{"formula": "trigonal ordered W0.5Mo0.5S1.5Se0.5", "sg": "#156", "xc": "GFN1-xTB (tight binding)", "remark": "doubtful: it relaxed to a cell whose proportions differ from the given one's by over 8%", "average volume per atom [A^3/atom]": 17.7}
{"formula": "trigonal PbSbAsO6", "sg": "#149", "case": "+2.4% (0001) biaxial strain, out-of-plane dimension fixed", "xc": "LDA", "theoretical minimum direct band gap [eV]": 2.023}
{"formula": "orthorhombic CrO3", "sg": "#40", "case": "-0.8% equibiaxial strain in (010)", "xc": "LDA", "theoretical energy gap [eV]": 1.88, "experiment": "unstrained CrO3 (Ama2): band gap = 2.0 eV"}
{"formula": "rhombohedral NaH6TeO6F", "sg": "#146", "case": "-1.6% strain applied along the [0001] axis", "xc": "PBE", "average strain perpendicular to the loading direction [%]": 0.595}
{"formula": "orthorhombic Ag2Cu3NiSn2", "sg": "#38", "case": "-1% equibiaxial strain in (001)", "xc": "PBE", "N(E) within ~0.2 eV of EF [states/eV per atom]": 0.387}
{"formula": "tetragonal Ba2ScBiO6", "sg": "#123", "xc": "MACE-MPA-0 (machine-learned potential)", "Hill shear modulus [GPa]": 66.68, "VRH Young's modulus [GPa]": 165.5, "elastic stiffness coefficient c11 [GPa]": 216.9, "elastic stiffness coefficient c12 [GPa]": 47.17, "elastic stiffness coefficient c13 [GPa]": 53.38, "elastic stiffness coefficient c33 [GPa]": 217.7}
{"formula": "orthorhombic ordered Sn0.25Ge0.5Si0.25O2", "sg": "#47", "xc": "LDA", "remark": "doubtful: it includes the strain energy of another functional's geometry", "formation enthalpy [eV atom⁻¹]": -2.27}
{"formula": "tetragonal Mg2ZnO3", "sg": "#139", "case": "+0.75% equibiaxial strain in (001)", "xc": "PBEsol", "average volume per atom [A^3/atom]": 9.6}
{"formula": "orthorhombic TlIn3PAs3", "sg": "#38", "xc": "PBE", "average volume per atom [A^3/atom]": 29.4}
{"formula": "monoclinic LuScSi2O7", "sg": "#5", "case": "+3% (001) biaxial strain, out-of-plane dimension fixed", "xc": "PBEsol", "strain energy [meV/atom]": 22.14, "mean in-plane stress σ∥ (positive = tensile) [GPa]": 9.753}
{"formula": "Ga3As3H2", "case": "two-dimensional crystal, using the Ga3P3H2 cell parameters", "xc": "PBE", "harmonic mean of the directional hole effective masses [m_e]": 0.158}
{"formula": "orthorhombic WNbSi2", "sg": "#26", "xc": "SevenNet-0 (machine-learned potential)", "formation enthalpy [eV atom⁻¹]": -0.43}